At the scalar-relativistic r²SCAN level, an isolated neutral He–Hg atom pair (lowest-lying state found, rV(r)/(Z_1Z_2) in atomic units) (remark: not checked against measurements) shows a screening function of the repulsive pair potential at 0.1 Å of 0.423, a screening function of the repulsive pair potential at 0.125 Å of 0.360, a screening function of the repulsive pair potential at 0.15 Å of 0.307, a screening function of the repulsive pair potential at 0.2 Å of 0.227, a screening function of the repulsive pair potential at 0.25 Å of 0.175 and a screening function of the repulsive pair potential at 0.3 Å of 0.139.
According to scalar-relativistic r²SCAN, an isolated neutral Zn–Mo atom pair (lowest-lying state found, rV(r)/(Z_1Z_2) in atomic units) (remark: not checked against measurements) has a screening function of the repulsive pair potential at 1.3 Å of 0.00264, a screening function of the repulsive pair potential at 1.4 Å of 0.00190, a screening function of the repulsive pair potential at 1.5 Å of 0.00138, a screening function of the repulsive pair potential at 1.6 Å of 0.000989, a screening function of the repulsive pair potential at 1.8 Å of 0.000507 and a screening function of the repulsive pair potential at 2 Å of 0.000216.
According to scalar-relativistic r²SCAN, an isolated neutral Ga–Sb atom pair (lowest-lying state found, rV(r)/(Z_1Z_2) in atomic units) (remark: not checked against measurements) has a screening function of the repulsive pair potential at 0.7 Å of 0.0231, a screening function of the repulsive pair potential at 0.8 Å of 0.0162, a screening function of the repulsive pair potential at 0.9 Å of 0.0111, a screening function of the repulsive pair potential at 1 Å of 0.00751, a screening function of the repulsive pair potential at 1.1 Å of 0.00512 and a screening function of the repulsive pair potential at 1.2 Å of 0.00352.
At the scalar-relativistic r²SCAN level, an isolated neutral Al–Mn atom pair (lowest-lying state found, rV(r)/(Z_1Z_2) in atomic units) (remark: not checked against measurements) shows a screening function of the repulsive pair potential at 0.15 Å of 0.355, a screening function of the repulsive pair potential at 0.2 Å of 0.270, a screening function of the repulsive pair potential at 0.25 Å of 0.214, a screening function of the repulsive pair potential at 0.3 Å of 0.173, a screening function of the repulsive pair potential at 0.35 Å of 0.137 and a screening function of the repulsive pair potential at 0.4 Å of 0.108.
According to scalar-relativistic r²SCAN, an isolated pair of neutral Li and Nb atoms (lowest electronic state found, the interaction energy over the bare nuclei's repulsion) (remark: not checked against measurements) has a screening function of the repulsive pair potential at 0.8 Å of 0.0307, a screening function of the repulsive pair potential at 0.9 Å of 0.0223, a screening function of the repulsive pair potential at 1 Å of 0.0161, a screening function of the repulsive pair potential at 1.1 Å of 0.0115, a screening function of the repulsive pair potential at 1.2 Å of 0.00836 and a screening function of the repulsive pair potential at 1.3 Å of 0.00618.
According to scalar-relativistic r²SCAN, an isolated neutral Al–Cu atom pair (lowest-lying state found, rV(r)/(Z_1Z_2) in atomic units) (remark: not checked against measurements) has a screening function of the repulsive pair potential at 0.2 Å of 0.265, a screening function of the repulsive pair potential at 0.25 Å of 0.211, a screening function of the repulsive pair potential at 0.3 Å of 0.165, a screening function of the repulsive pair potential at 0.35 Å of 0.130, a screening function of the repulsive pair potential at 0.4 Å of 0.104 and a screening function of the repulsive pair potential at 0.45 Å of 0.0837.
According to scalar-relativistic r²SCAN, an isolated neutral Ca–Sr atom pair (lowest-lying state found, rV(r)/(Z_1Z_2) in atomic units) (remark: not checked against measurements) has a screening function of the repulsive pair potential at 1.2 Å of 0.00739, a screening function of the repulsive pair potential at 1.3 Å of 0.00565, a screening function of the repulsive pair potential at 1.4 Å of 0.00434, a screening function of the repulsive pair potential at 1.5 Å of 0.00334, a screening function of the repulsive pair potential at 1.6 Å of 0.00257 and a screening function of the repulsive pair potential at 1.8 Å of 0.00155.
According to scalar-relativistic r²SCAN, an isolated pair of neutral Al and La atoms (lowest electronic state found, the interaction energy over the bare nuclei's repulsion) (remark: not checked against measurements; r2SCAN's free La atom has a configuration that isn't the lowest in CCSD(T)) has a screening function of the repulsive pair potential at 1.5 Å of 0.00297, a screening function of the repulsive pair potential at 1.6 Å of 0.00207, a screening function of the repulsive pair potential at 1.8 Å of 0.000918, a screening function of the repulsive pair potential at 2 Å of 0.000286, a screening function of the repulsive pair potential at 2.2 Å of -5.28e-05 and a screening function of the repulsive pair potential at 2.4 Å of -0.000256.
At the scalar-relativistic r²SCAN level, an isolated neutral Ru–Xe atom pair (lowest-lying state found, rV(r)/(Z_1Z_2) in atomic units) (remark: not checked against measurements) shows a screening function of the repulsive pair potential at 1.4 Å of 0.00208, a screening function of the repulsive pair potential at 1.5 Å of 0.00147, a screening function of the repulsive pair potential at 1.6 Å of 0.00104, a screening function of the repulsive pair potential at 1.8 Å of 0.000501, a screening function of the repulsive pair potential at 2 Å of 0.000228 and a screening function of the repulsive pair potential at 2.2 Å of 0.000103.
According to scalar-relativistic r²SCAN, an isolated neutral H–F atom pair (lowest-lying state found, rV(r)/(Z_1Z_2) in atomic units) (remark: not checked against measurements) has a screening function of the repulsive pair potential at 0.6 Å of 0.00761, a screening function of the repulsive pair potential at 0.7 Å of -0.0181 and a screening function of the repulsive pair potential at 0.8 Å of -0.0333.
According to scalar-relativistic r²SCAN, an isolated pair of neutral Ge and Ag atoms (lowest electronic state found, the interaction energy over the bare nuclei's repulsion) (remark: not checked against measurements) has a screening function of the repulsive pair potential at 0.7 Å of 0.0225, a screening function of the repulsive pair potential at 0.8 Å of 0.0158, a screening function of the repulsive pair potential at 0.9 Å of 0.0112, a screening function of the repulsive pair potential at 1 Å of 0.00781, a screening function of the repulsive pair potential at 1.1 Å of 0.00530 and a screening function of the repulsive pair potential at 1.2 Å of 0.00357.
At the scalar-relativistic r²SCAN level, an isolated pair of neutral Si and Pb atoms (lowest electronic state found, the interaction energy over the bare nuclei's repulsion) (remark: not checked against measurements; lacks spin-orbit coupling, which matters here) shows a screening function of the repulsive pair potential at 1.6 Å of 0.000926, a screening function of the repulsive pair potential at 1.8 Å of 0.000294, a screening function of the repulsive pair potential at 2 Å of -5.42e-05 and a screening function of the repulsive pair potential at 2.2 Å of -0.000268.
At the scalar-relativistic r²SCAN level, an isolated pair of neutral H and Au atoms (lowest electronic state found, the interaction energy over the bare nuclei's repulsion) (remark: not checked against measurements) shows a screening function of the repulsive pair potential at 0.07 Å of 0.524, a screening function of the repulsive pair potential at 0.1 Å of 0.426, a screening function of the repulsive pair potential at 0.125 Å of 0.363, a screening function of the repulsive pair potential at 0.15 Å of 0.311, a screening function of the repulsive pair potential at 0.2 Å of 0.230 and a screening function of the repulsive pair potential at 0.25 Å of 0.175.
According to scalar-relativistic r²SCAN, an isolated pair of neutral B and Mn atoms (lowest electronic state found, the interaction energy over the bare nuclei's repulsion) (remark: not checked against measurements) has a screening function of the repulsive pair potential at 0.8 Å of 0.0226, a screening function of the repulsive pair potential at 0.9 Å of 0.0146, a screening function of the repulsive pair potential at 1 Å of 0.00905, a screening function of the repulsive pair potential at 1.1 Å of 0.00539, a screening function of the repulsive pair potential at 1.2 Å of 0.00290 and a screening function of the repulsive pair potential at 1.3 Å of 0.00120.
According to scalar-relativistic r²SCAN, an isolated neutral Zn–Cd atom pair (lowest-lying state found, rV(r)/(Z_1Z_2) in atomic units) (remark: not checked against measurements) has a screening function of the repulsive pair potential at 1.4 Å of 0.00191, a screening function of the repulsive pair potential at 1.5 Å of 0.00135, a screening function of the repulsive pair potential at 1.6 Å of 0.000952, a screening function of the repulsive pair potential at 1.8 Å of 0.000475, a screening function of the repulsive pair potential at 2 Å of 0.000234 and a screening function of the repulsive pair potential at 2.2 Å of 0.000111.
According to scalar-relativistic r²SCAN, an isolated pair of neutral Al and S atoms (lowest electronic state found, the interaction energy over the bare nuclei's repulsion) (remark: not checked against measurements) has a screening function of the repulsive pair potential at 0.4 Å of 0.136, a screening function of the repulsive pair potential at 0.45 Å of 0.116, a screening function of the repulsive pair potential at 0.5 Å of 0.0948, a screening function of the repulsive pair potential at 0.6 Å of 0.0642, a screening function of the repulsive pair potential at 0.7 Å of 0.0451 and a screening function of the repulsive pair potential at 0.8 Å of 0.0329.